DFT results

Crystal, Case, Theory, Remark, Common logarithm of k_des in s⁻¹ for the molecularly adsorbed species leaving intact at 250 °C
clean copper (110) surface, "MoO2Cl2 adsorbed on a full inhibitor layer of butanethiol (bound by BuSH → C4H9S* + ½ H2; 5.6 per nm²), in-plane cell area 1.08 nm²", transition-state theory on optB88-vdW//r2SCAN+rVV10, not checked against measurements; with estimated vibrations, 13.0